formula; symmetry; system; measured; theory; remark; result
HgZnSSe (010); Pm; 10.1 Å thick; -; PBEsol; -; valence band maximum below the vacuum level 5.63 eV
2H-tungsten ditelluride; -; Sn_Te, substituted fraction x = 1/16; -; rVV10; -; energy of substitution 1.98 eV
Ca2PbBr6; -; sheet; -; GAM; -; CBM depth below vacuum 3.35 eV
SrSnO3; Imma; -; SrSnO3 (orthorhombic perovskite, Pnma): band gap = 4.27 eV (indirect); HSE06; -; "calculated maximum bandgap in the neighbourhood of the Fermi energy 3.423 eV; calculated highest occupied to lowest unoccupied eigenvalue gap 3.423 eV"
Ti-Mo-Al compound Ti2Mo6Al; C2/m; (001) slab, 9.6 Å thick; -; EAM (force field); -; γ_surf 2.17 J m⁻²
SrRh2SiAs; I4mm; (100) surface, 8.2 Å film; -; PBEsol; -; vacuum work function 3.97 eV
Nb-Mo compound NbMo5; C2/m; (010) slab, 8.9 Å thick; -; PET-OMAD-S (machine-learned potential); -; γ_surf 2.90 J m⁻²
Ti3Ru2Pt; P4/mmm; (110) surface, 8.8 Å film; -; vdW-DF2; -; vacuum work function 4.61 eV
Ti4GeC2P; P-6m2; P_Ge^{0}, 32-site supercell, all Δμ = 0 relative to the elemental phases; -; SevenNet-0 (machine-learned potential); -; defect formation enthalpy ΔH_f -0.75 eV
BaMnF6 (barium manganese fluoride); R-3m; -; -; r2SCAN; -; "largest atomic spin magnetic moment 2.568 Bohr magnetons; M_orb for the most magnetic atomic species -0.018 Bohr magnetons"
VHfNbC3 (vanadium hafnium niobium carbide); P3m1; (11-20) slab, 4.7 Å thick; -; r2SCAN; -; density of states N(E) averaged over approximately E_F ± 0.2 eV 0.417 states/eV per atom
TaNb2Mo5; I4/mmm; (100) surface, 6.7 Å film; -; rMS-RPBEl; doubtful: it includes the strain energy of another functional's geometry; γ_surf 2.94 J m⁻²
Hf2ZnC (hafnium zinc carbide); R-3m; (11-20) slab, 9.7 Å thick; -; r2SCAN; -; γ_surf 2.41 J m⁻²
TiTe2 (titanium ditelluride); P6_3mc; ultrathin sheet, 3L; -; vdW-DF-cx; -; density of states N(E) averaged over approximately E_F ± 0.2 eV 0.497 states/eV per atom
MgZrRh; Pnma; (001) surface, 4.1 Å film; -; r2SCAN; -; γ_surf 1.87 J m⁻²
Hf2TiVO8 (hafnium titanium vanadium oxide); Pmmm; Va_O^{0} (next to 2 Hf and 1 V), 36-site supercell, all Δμ = 0 relative to the elemental phases; -; r2SCAN; doubtful; defect formation enthalpy ΔH_f 5.23 eV
Ru-Ni-Cu compound RuNi2Cu; R3m; (11-20) slab, 5.1 Å thick; -; PBEsol; -; γ_surf 2.61 J m⁻²
Rh5Ni2; I4/mmm; neutral Rh vacancy (site 3 of 3), 35-atom cell; -; r2SCAN; -; "density of states N(E) averaged over approximately E_F ± 0.4 eV 1.287 states/eV per atom; spin polarisation near the Fermi level -19.17 %; largest atomic spin magnetic moment 0.930 Bohr magnetons"
CaRuFeP2 (calcium ruthenium iron phosphide); I-4m2; Fe_i^{0}, supercell of 25 atoms; -; BLYP; -; "density of states N(E) averaged over approximately E_F ± 0.4 eV 0.460 states/eV per atom; spin polarisation near the Fermi level -9.08 %; M_tot per cell 1.195 Bohr magnetons; largest atomic spin magnetic moment 0.891 Bohr magnetons"
GdNiO3; R-3c; Ti substituting for Gd, 1 in 8; -; HSE06; doubtful: it includes the strain energy of another functional's geometry; energy of substitution 0.52 eV
Mg-Pd-Au-Bi compound Mg2Pd4AuBi; R-3m; -; -; HSE06; -; density of states N(E) averaged over approximately E_F ± 0.4 eV 0.299 states/eV per atom
IrRhP4 (iridium rhodium phosphide); Pc; -; -; PBEsol; -; "onset energy of strong light absorption (abs. coeff. 10/μm) 1.515 eV; 589 nm reflectivity 45.72 %; refractive index at a wavelength of 589 nm 4.886; imaginary part of the refractive index at 589 nm 1.167; refractive index at a wavelength of 193 nm 1.853; imaginary part of the refractive index at 193 nm 2.452"
Y2Pd3ZnSi4 (yttrium palladium zinc silicide); P-4m2; Au_Pd (4-fold site), substituted fraction x = 1/12; -; r2SCAN; -; density of states N(E) averaged over approximately E_F ± 0.4 eV 0.302 states/eV per atom
MgZn7S4Se4; P3m1; Va_S^{0} (site 3 of 4), 48-site supercell, all Δμ = 0 relative to the elemental phases; -; r2SCAN+D3(BJ); doubtful: it includes the strain energy of another functional's geometry; defect formation enthalpy ΔH_f 4.47 eV